Sc2InYN4 (Cm) by DFT (PBEsol) -> computed energy band gap 0.91 eV
CoPdNi2N (P4/mmm) by OFR2 -> volume per atom 10.6 A^3/atom
ZnN6 (C2) by PET-MAD-S 1.6 (machine-learned potential) -> E_form 0.34 eV/atom [lab value: ZnN6 (phase not stated): formation enthalpy = 52 kcal/mol, or 0.322 eV/atom (298.15 K)]
Cd5Sn3Se8 (R-3m), -1.5% biaxial strain parallel to (0001) by optPBE-vdW -> density of states within about 0.4 eV of the Fermi energy 0.158 states/eV per atom, E(ε) − E(0) 3.293 meV/atom, average of the two in-plane principal stresses (tension taken as positive) -1.290 GPa
Sr2PdPtSb2 (Pc) by DFT (PBEsol) -> bulk elastic modulus 70 GPa
V6CN2 (P-31m) by WC -> density of states within about 0.2 eV of the Fermi energy 0.535 states/eV per atom
Ti3Pt2NiGa3 (P-62m) by DFT (PBEsol) -> E_form -0.79 eV/atom
Mg3Zn3S2TeSe3 (Cm) by DFT (PBEsol) -> E_form -0.92 eV/atom